We ran rVV10 on Sc2BiSbTe6 in Cm and found that its formation energy from the elements is -0.7 eV per atom.
When PuO2 in I4_1/amd is calculated with DFT (PBEsol), the formation energy from the elements is -3.2 eV per atom. In the lab, PuO2 (Fm-3m) shows a formation enthalpy of -246 kcal/mol, or -3.56 eV/atom (298 K).
We ran PET-OMat-S (machine-learned potential) on InK2Br4Cl in I4mm and found that its formation energy from the elements is -1.5 eV per atom.
When Sc5Sb4S in Immm is calculated with mBEEF (remark: doubtful: it includes the strain energy of another functional's geometry), the formation energy from the elements is -1.2 eV per atom.
When Pt2ReSSe5 in P3m1 is calculated with rVV10, the formation energy from the elements is -0.2 eV per atom.
When La3CaTe4 in Cmmm is calculated with PET-MAD-S 1.6 (machine-learned potential), the formation energy from the elements is -1.8 eV per atom.
When InAuPd4 in C2/m is calculated with r2SCAN-L (remark: doubtful: it includes the strain energy of another functional's geometry), the formation energy from the elements is -0.3 eV per atom.
We ran DFT (PBEsol) on SnAl2SrO6 in P4/mmm and found that its formation energy from the elements is -2.4 eV per atom.
We ran MACE-MPA-0 (machine-learned potential) on Hg2PdMg4 in R-3m and found that its formation energy from the elements is -0.3 eV per atom.
We ran DFT (PBEsol) on Mn2B2Al MAB phase in Cmmm and found that its formation energy from the elements is -0.5 eV per atom.
We ran hybrid DFT (HSE06) on TiTaNiAl5 in P2 (remark: doubtful: it includes the strain energy of another functional's geometry) and found that its formation energy from the elements is -0.3 eV per atom.
When Ta2Nb5 in I4/mmm is calculated with SevenNet-0 (machine-learned potential), the formation energy from the elements is 0.0 eV per atom.
We ran MS-B86bl on Ti6ZrHfGe4 in Amm2 (remark: doubtful: it includes the strain energy of another functional's geometry) and found that its formation energy from the elements is -0.7 eV per atom.
We ran rVV10 on SnTi2NbS8 in P3m1 and found that its formation energy from the elements is -1.1 eV per atom.
When Ga3InN2As2 in Cmm2 is calculated with DFT (r2SCAN), the formation energy from the elements is -0.2 eV per atom.
When MoReP2 in P6_3/mmc is calculated with DFT (r2SCAN), the formation energy from the elements is -0.4 eV per atom.
We ran BEEF-vdW on PtSn2 in I4/mcm (remark: doubtful: it includes the strain energy of another functional's geometry) and found that its formation energy from the elements is -0.3 eV per atom.
We ran rMS-RPBEl on BiAgCa in P6_3/mmc and found that its formation energy from the elements is -0.6 eV per atom.
We ran MACE-MPA-0 (machine-learned potential) on AuNi2Cu9 in P4/mmm and found that its formation energy from the elements is 0.0 eV per atom.
When Au2V in P6/mmm is calculated with MACE-MPA-0 (machine-learned potential) (remark: not the ground state), the formation energy from the elements is 0.2 eV per atom.
When AlGa2N2P in Imm2 is calculated with DFT (r2SCAN), the formation energy from the elements is -0.6 eV per atom.
We ran DFT (r2SCAN) on Mn3S2Te in P6_3mc and found that its formation energy from the elements is -0.8 eV per atom.
When HfPdGa in P-62m is calculated with OFR2, the formation energy from the elements is -0.7 eV per atom.
When ZrCoSi3 in Cmmm is calculated with DFT (PBEsol), the formation energy from the elements is -0.7 eV per atom.